First-principles data

Calculations on YFe2AsN (space group Cmcm) with r2SCAN meta-GGA (remark: metallic, and in good metals electrons carry most of the heat) yield a K/G of 1.84, a v_l of 5.83 km s⁻¹, a shear wave velocity of 3.27 km s⁻¹, a v_m of 3.64 km s⁻¹, a Debye temperature T_D of 449 K and an amorphous limit of the lattice thermal conductivity of 1.2 W/(m K).